We ran DFT-PBEsol on Ti-substituted Hf<sub>0.5</sub>Zr<sub>0.5</sub>O<sub>2</sub> with the tetragonal P42/nmc structure and an Ti cation fraction of 6.25% (epitaxially strained to the (111) plane of the polar phase at +1% biaxial strain, in its own lowest-energy orientation, single Hf<sub>15</sub>Zr<sub>15</sub>Ti<sub>2</sub>O<sub>64</sub> SQS) (remark: not checked against measurements) and found that its shortest edge length of the pseudo-cubic unit cell is 5.034 angstrom, its intermediate pseudocubic lattice constant is 5.073 angstrom and its longest edge of the pseudocubic cell is 5.198 angstrom.
When the interstitial Frank partial in BN in F-43m (Burgers vector b = 1/3⟨111⟩, dislocation line ∥ ⟨110⟩, stacking fault plane (111), most stable core found, periodic dipole array, core–core distance 12 Å) is calculated with DFT-r2SCAN (remark: not checked against measurements; the cell has little or no gap, so it may not be converged; an electronic state is unsure), the E<sub>c</sub> at r<sub>0</sub> = b, B/N core average is 3.221 eV/Å and the average line energy of the B- and N-terminated dislocation cores, sum of core, elastic strain and fault terms is 3.962 eV/Å.
When the etch step (*O)3GeF + H2O(g) → (*O)2GeF(OH) + *OH (H2O breaking the Ge-O back bond; Ge in place of the reacting Si atom) on OH-terminated SiO<sub>2</sub>(101) (α-cristobalite, single silanols, 4.9 OH nm⁻²) (lateral cell size: 1.63 nm²) is calculated with transition-state theory on HSE06-D3(BJ)//r2SCAN+rVV10 (remark: r2SCAN+rVV10 missed its lab check on barriers; a higher saddle may lie on the way), the log10 of the forward rate per vacant site (s⁻¹) from the gas at a reactant partial pressure of 1 Torr and 25 °C is -11.0, the log10 of the forward rate per vacant site (s⁻¹) from the gas at a reactant partial pressure of 1 Torr and 250 °C is -5.5, the log10 of the forward rate per vacant site (s⁻¹) from the gas at a reactant partial pressure of 1 Torr and 600 °C is -2.5, the log10 k (k in s⁻¹, reaction from the adsorbed state, 25 °C) is -10.8, the log10 k (k in s⁻¹, reaction from the adsorbed state, 250 °C) is -1.1 and the log10 k (k in s⁻¹, reaction from the adsorbed state, 600 °C) is 4.0.
We ran DFT-r2SCAN on an O atom (bonded to 1 In, 1 Ga and 1 Zn; 2.71 Å from the defect) at an O vacancy holding one H (charge +1; as H on metal; the missing O was bonded to 1 In, 1 Ga and 2 Zn; nearest metals Ga at 1.9 Å, Zn at 2.0 Å, In at 2.3 Å, Zn at 2.6 Å and Ga at 3.5 Å) in amorphous InGaZnO4 of low density (5.53 g/cm³) (remark: such values missed their lab check; a learned potential made the glass) and found that its ¹⁷O C_Q is 5.84 MHz and its η<sub>Q</sub> is 0.72.
We ran RPBE + defect scattering theory on a Mg atom occupying a Nb lattice site in Al<sub>3</sub>Nb in I4/mmm (D0₂₂ phase) (remark: not checked against measurements; only the initial slope, as a whole at.% may add far less; may not be converged with the cell's size) and found that its Tr(Δρ<sub>0</sub>)/(3c) (c → 0) is 129 μΩ cm per at.%.
When a Zn atom (bonded to 3 O; 3.29 Å from the defect) at an O vacancy holding two H (charge +2; as one H on metal and a hydroxyl; the missing O was bonded to 2 In and 2 Zn; nearest metals Zn at 2.0 Å, In at 2.1 Å, In at 2.6 Å, Zn at 3.0 Å and Zn at 3.0 Å) in amorphous In-Zn oxide (In:Zn = 1:2) is calculated with LAK on r2SCAN geometries (remark: such values missed their lab check; a learned potential made the glass), the C_Q (e²qQ/h) of ⁶⁷Zn is 54.2 MHz.
We ran DD-r2SCAN + one-dimensional multiphonon theory with HSE06 coupling on a Mn atom occupying a Ga lattice site in alpha-GaN (total spin moment of 3 μB in the +1 charge state and 4 μB in the 0 charge state) (remark: from an extrapolated curve; such values missed their lab check badly, and real capture can be far faster) and found that its σ<sub>p</sub> (direct multiphonon, 300 K, q = 0) is 3.4e-15 cm².
When HfCp(NMe2)3 adsorbed on Si0.5Ge0.5(100)-(2×1), with one H on each dimer atom (not dissociated, surface concentration 0.82E14 cm-2) is calculated with rev-vdW-DF2//r2SCAN+rVV10 (remark: not checked against measurements; one random arrangement of the alloy), the energy of adsorption, negative when adsorption is favorable is -0.62 eV.
When the gas-phase metathesis of ZrCl<sub>4</sub> with SiH<sub>3</sub>N(CH<sub>3</sub>)<sub>2</sub> to form Zr(N(CH<sub>3</sub>)<sub>2</sub>)Cl<sub>3</sub> and SiH<sub>3</sub>Cl is calculated with r2SCAN-D4//ωB97X-D3(BJ) (remark: not checked against measurements), the ΔH‡ (298 K, singlet path, vs. separated reactants) is 24.3 kJ/mol.
When ZnO (wurtzite), Mg content 66.7% of cation sites ((0001) film under -3% biaxial strain, one quasirandom Mg<sub>32</sub>Zn<sub>16</sub>O<sub>48</sub> supercell, lowest of the unconstrained polarization-reversal paths found, 48 f.u. reversed) is calculated with DFT-r2SCAN (remark: not checked against measurements), the barrier height for polarization switching is 66.9 meV per formula unit.
When the reaction Si-C + H2O → Si-OH + H-C of one molecule with one Si-C bond in amorphous silicon oxycarbide with 9% C and no H (modelled as Si42C10O64) (at one 1.89 Å bond picked as typical, with the attacked Si bonded to 3 O and 1 C, and the leaving C to 4 Si at angles of 107°, 114° and 117° to the bond) is calculated with PBE0-D3(BJ) on r2SCAN+rVV10 geometries (remark: barely checked against measurements; the glass is a bond-switching model; probably about 0.2 eV too low, to judge by coupled cluster on molecules), the transition state energy E<sub>TS</sub> (referenced to the free gas and pristine glass) is 2.56 eV and the activation energy relative to the molecule's lowest-energy state next to the bond is 2.59 eV.
We ran PBEsol on rescaled r2SCAN geometries on a substrate-free layer, 1.17 nm thick, parallel to the (100) plane of NbP in I4<sub>1</sub>md (7-atomic-layer-thick film) (remark: this method missed its lab check on elements' work functions) and found that its work function is 4.63 eV.
We ran r2SCAN ΔSCF on Ga on In's site next to N on O's site in bixbyite In2O3 in Ia-3 (charge -1, on the In site with 6 O at 2.18 Å, atom: In with 1 N at 2.16 Å and 5 O at 2.16 to 2.29 Å, 2.2 Å from the defect) (remark: such values missed their lab check, which had only other elements) and found that its indium 3d core-electron binding energy minus its value at the same site in the defect-free lattice is -0.70 eV, its In 3d core-level shift with respect to the site-averaged pristine bulk value is -0.68 eV, its initial-state component of the indium 3d XPS chemical shift, referenced to the same crystallographic site in the defect-free host is -0.58 eV and its screening contribution to the In 3d binding-energy shift with respect to the corresponding site in the pristine crystal is -0.12 eV.
When the aqueous cleavage of the Si-O bond of Si-OH at a corner of the cage Si4O6, whose other corners bear H (a cluster model of SiO2) by H3PO4 (3 further explicit waters, etchant at 1 mol/L, associative path) is calculated with r2SCAN-D4/SMD//B3LYP-D4 (remark: this method missed its lab check), the Gibbs energy change ΔG for forming the prereaction complex from the separated reactants at 25 °C is 9.2 kJ/mol, the ΔG(INT1, adduct) at 25 °C relative to separated reactants is 26.8 kJ/mol, the Gibbs energy ΔG of transition state 2 (transfer of hydrogen) relative to the infinitely separated reactants at 25 °C is 33.8 kJ/mol, the ΔG(IM2) relative to isolated reactants (adduct, T = 25 °C) is 36.8 kJ/mol, the Gibbs energy ΔG of the Si–O bond-breaking transition state TS3 at 25 °C referenced to infinitely separated reactants is 48.0 kJ/mol and the Gibbs free energy change from the separated reactants to the product complex at 25 °C is 28.2 kJ/mol.
When the reaction N-AlMe2* + NH3 → N-AlMe(NH2)* + CH4 (co-reactant's ligand exchange; following N-H* + AlMe3 → N-AlMe2* + CH4; the grafted Al is bonded to one N and two NH2 of the surface) on β-Si<sub>3</sub>N<sub>4</sub>(0001) surface with 6.0 NH<sub>2</sub>/nm² and 6.0 NH/nm² (1.50 nm² simulation cell) is calculated with transition-state theory on HSE06-D3(BJ)//r2SCAN+rVV10 (remark: r2SCAN+rVV10 missed its lab check on barriers), the log10 of the rate in s⁻¹ per unoccupied site for gas-phase reactant at 1 Torr crossing the barrier at 100 °C is -14.8, the log10 of the rate in s⁻¹ per unoccupied site for gas-phase reactant at 1 Torr crossing the barrier at 200 °C is -11.2, the log10 of the rate in s⁻¹ per unoccupied site for gas-phase reactant at 1 Torr crossing the barrier at 300 °C is -8.9, the log10 of the rate in s⁻¹ per unoccupied site for gas-phase reactant at 1 Torr crossing the barrier at 400 °C is -7.2, the log10 of the surface reaction rate constant in s⁻¹, starting from the adsorbed state, at 100 °C is -9.5 and the log10 of the surface reaction rate constant in s⁻¹, starting from the adsorbed state, at 200 °C is -4.9.
We ran HSE06 + one-dimensional multiphonon theory on a Ba atom occupying a Hf lattice site in monoclinic HfO<sub>2</sub> in P2<sub>1</sub>/c (total spin moment of 1 μB in the +1 charge state and 0 μB in the 0 charge state) (remark: the host also self-traps holes; from an extrapolated curve; near or past the s-wave limit, so it only shows fast capture; such values missed their lab check badly, and real capture can be far faster) and found that its σ<sub>p</sub> (direct multiphonon, 300 K, q = 0) is 2.4e-14 cm², its σ<sub>p</sub> (direct multiphonon, 150 K, q = 0) is 3e-14 cm², its σ<sub>p</sub> (direct multiphonon, 450 K, q = 0) is 2.1e-14 cm², its C<sub>p</sub> (300 K, direct multiphonon capture, defect charge q = 0 before capture) is 1.6e-07 cm³/s and its activation energy of the hole capture cross section near 300 K for charge state 0 is -0.01 eV.